DFT results

Crystal  Theory  Remark  Adsorption energy from the free atom (negative if bound) [eV]
Ru monomer on Cu(111) with a quarter of the first-layer atoms replaced by Sn  RPBE  the same calculation in r2SCAN+rVV10 missed its lab check on metal adatoms; functionals disagree on its spin; the added element's arrangement is assumed  -3.299